Formula  System  Functional  Smallest Wiberg bond order of the Ta–O–P bonds to the ligand  Highest Wiberg index of the Ta–O(phosphoryl) bonds to the ligand  Smallest Ta–O(hydroxide) Wiberg bond index (WBI)  Highest Wiberg bond index (WBI) between Ta and a hydroxide ligand
Ta(HPO4)(H2PO4)(OH)3⁻ (aq)  distorted octahedral, singlet, ligand bound by 3 phosphoryl O, protonated at phosphoryl O ×3; ligand, in any protonation state: phosphate  ωB97M-V/SMD//B3LYP-D4 with no outer waters  0.47  0.50  0.92  1.08